Calculated properties

W3NbS4Se4 (space group Imm2) ([001] axis strained by +3%, remaining dimensions unchanged) was studied in HSEsol, where its computed E_gap equals 0.0 eV.

Within GFN1-xTB (tight binding), SnSi5 (space group R32) (at the lattice parameters of GeSi5) is found to have a VRH shear modulus G of 38.81 GPa, an E_VRH of 102.6 GPa, an elastic tensor component C11 of 153.4 GPa, an elastic tensor component C12 of 70.89 GPa, an elastic tensor component C13 of 58.58 GPa and an elastic tensor component C33 of 179.7 GPa.

InMn2Ti (space group P4/mmm) (at the lattice parameters of TiMn2Al) was studied in rSCAN (remark: doubtful), where its net magnetization equals 0.8 μ_B/atom.

NbZrSi (space group P-62m) was studied in SevenNet-l3i5 (machine-learned potential), where its VRH shear modulus G equals 43.13 GPa, its E_VRH equals 117.9 GPa, its elastic tensor component C11 equals 216.0 GPa, its elastic tensor component C12 equals 131.5 GPa, its elastic tensor component C13 equals 119.9 GPa and its elastic tensor component C33 equals 171.1 GPa.

ZnMgCd6S6Se2 (space group Fmm2) (under biaxial strain of +3.6% in the (010) plane, other dimensions fixed) was studied in DFT-HSE06, where its computed minimum direct band gap equals 1.822 eV.

4Ha-niobium diselenide was studied in DFT (LDA), where its near-Fermi-level density of states (DOS, window half-width ≈ 0.4 eV) equals 0.746 states/eV per atom.

Ge3Se (space group Cmcm) was studied in HISS, where its near-Fermi-level density of states (DOS, window half-width ≈ 0.2 eV) equals 0.360 states/eV per atom.

Within DFT-PBEsol, BaSrZr3O8 (space group Cm) is found to have a lowest zone-centre optic mode frequency (negative when imaginary) of 98.62 cm⁻¹, an orientationally averaged electronic relative permittivity ε_r,∞ of 4.021 and an isotropically averaged refractive index n(λ → ∞) of 2.005.